ordered Mg0.6Hg0.4Se (I-4m2, No. 119) was studied in HSE06, where its theoretical least direct gap equals 1.45 eV.
Within HSE06+D3, Ge3Te2Se (P-3m1, No. 164) is found to have a theoretical band gap of 0.22 eV.
Within r²SCAN, copper mercury oxide (Cu2HgO4) (P-1, No. 2) (remark: with most of the surface rearranged) is found to have a mean surface energy of the equilibrium shape of 0.355 J/m², a share of the equilibrium shape on its main form of face of 42 %, a flatness of the equilibrium shape of 2.59, an elongation of the equilibrium shape of 1.97, a sphericity of the equilibrium shape of 0.67 and a formation energy of a 5 nm particle of -0.431 eV per atom.
ZnGeSbAs (Cc, No. 9) was studied in r2SCAN with spin-orbit coupling, where its band gap by r2SCAN with spin-orbit coupling equals 0.27 eV.
Within r²SCAN, a zinc interstitial defect in zirconium nitride (Zr4N5) (C2/m, No. 12) (remark: with one Zr atom pushed out of its site) is found to have a voltage for one added Zn atom of -0.61 V and a volume that one added Zn atom takes up of -0.6 Å³.
Within r2SCAN+rVV10, Nb3Ba5O12F (P6_3/m, No. 176) is found to have a density of 4.97 g/cm³, an energy above competing phases of 56 meV/atom and a cohesive energy of 6.43 eV/atom.
magnesium indium gallium oxide (MgInGaO4) (R3m, No. 160) was studied in r²SCAN, where its density equals 5.58 g/cm³, its energy above competing phases equals 30 meV/atom and its cohesive energy equals 4.87 eV/atom.
Within HSE06, ZnAg2SiO4 (Pc, No. 7) is found to have a theoretical least direct gap of 2.34 eV.
The (102) surface of Zn3BeS4 (I-42m) was studied in r²SCAN (remark: on (102), next to S and Zn), where its barrier to splitting gaseous H2 in r2SCAN equals 1.068 eV, its barrier to splitting adsorbed H2 in r2SCAN equals 1.14 eV, its transition-state energy for splitting H2 in r2SCAN equals 1.07 eV and its energy of H2's fragments side by side in r2SCAN equals 0.84 eV.
The (01-11) surface of W-Al compound W2Al (P-3m1, No. 164) was studied in RPBE (remark: on (01−11), next to W), where its barrier to splitting gaseous N2 in RPBE equals 0.14 eV.
BaSe2C2N2 (C2/c, No. 15) was studied in HSE06, where its net moment equals 0.00 μB per atom.
Within r2SCAN+rVV10, the (13-41) surface of indium telluride (In7Te10) (R32, No. 155) (remark: perhaps lowered by a distortion) is found to have a surface energy of 0.42 J/m².
Within r2SCAN+U, ordered Sr0.25Ca0.75VO3 (Pm, No. 6) is found to have a density of 4.57 g/cm³ and an energy above competing phases of 20 meV/atom.
Within r2SCAN+rVV10, the (211) surface of B2 AlIr is found to have a work function of 4.93 eV.
Within r²SCAN, the (110) surface of HgCu2SiTe3Se (Cm, No. 8) is found to have a surface energy of 0.35 J/m².
Within the study of a defect (r2SCAN+rVV10, against HSE06's band edges), a chlorine interstitial defect in As2Te2S (R-3m, No. 166) is found to have a defect's formation energy in mid-gap, under the growth that favours it of 1.57 eV and an interstitial's formation energy in mid-gap, from its element of 0.37 eV.
The (001) surface of GdNiSi2 (Cmcm) was studied in r²SCAN, where its work function equals 4.07 eV.
Within r2SCAN+rVV10, the Pt-Cd compound Pt2Cd (Fd-3m, No. 227) is found to have an energy of formation of -0.20 eV per atom.
Within r2SCAN+U, magnesium ruthenium oxide (MgRu2O6) (P4_2/mnm, No. 136) is found to have a bulk modulus of 202 GPa.
BaZrAs2O8 (C2/m, No. 12) was studied in r2SCAN+rVV10, where its net moment equals 0.00 μB per atom.
Within HSE06, germanium(IV) nitride (P31c, No. 159) is found to have a theoretical least direct gap of 3.91 eV.
strontium calcium mercury oxide (Sr8Ca18HgO27) (R-3m, No. 166) was studied in r²SCAN, where its electronic permittivity by r2SCAN equals 3.70.
Within r2SCAN+rVV10, titanium(IV) carbonate (P2_1/c, No. 14) (remark: with most of the surface rearranged) is found to have an elongation of the equilibrium shape of 1.12, a flatness of the equilibrium shape of 1.28, a share of the equilibrium shape on its main form of face of 22 %, a mean surface energy of the equilibrium shape of 0.83 J/m², a formation energy of a 5 nm particle of -1.937 eV per atom and a sphericity of the equilibrium shape of 0.93.
Within PBE0, Zr8Ge7OsO32 (C2, No. 5) (remark: the magnetic order is undecided) is found to have a largest atomic moment of 0.91 μB and a magnetisation of 0.05 T.
Within r2SCAN+rVV10, CaAsS3 (C2/m) is found to have a depth of the self-trapped hole's level of 0.67 eV and a hole self-trapping energy of 0.23 eV.
Pt in dilute solid solution in niobium boride (Nb3B2) (P4/mbm, No. 127) was studied in r²SCAN, where its heat of solution of Pt equals 0.07 eV, its heat of solution of Pt at saturation equals 1.41 eV and its change of volume by one atom of Pt equals -2.7 Å³.
Within r²SCAN, the (111) surface of Mg4PdGa (F-43m) is found to have a surface energy of 0.92 J/m².
Within r²SCAN, bismuth indium oxide (BiInO4) (P2/c, No. 13) is found to have an electronic permittivity by r2SCAN of 6.59.
Within r2SCAN+rVV10, thallium aluminum iodide (TlAlI4) (P2_1/c, No. 14) is found to have a shear modulus of 5 GPa and a Young's modulus of 12 GPa.
Within r²SCAN, the (210) surface of niobium manganese phosphide (NbMnP) (Pnma, No. 62) (remark: on (210), N next to Mn and Nb, H to Mn) is found to have a barrier to splitting adsorbed NH3 in r2SCAN of 1.22 eV, a barrier to splitting gaseous NH3 in r2SCAN of 0.04 eV and a transition-state energy for splitting NH3 in r2SCAN of 0.042 eV.
AlZnPS (Pmn2_1, No. 31) was studied in HSE06, where its theoretical band gap equals 2.91 eV.
Within r²SCAN, yttrium tungsten oxide (Y6WO12) (R-3, No. 148) is found to have a net moment of 0.00 μB per atom.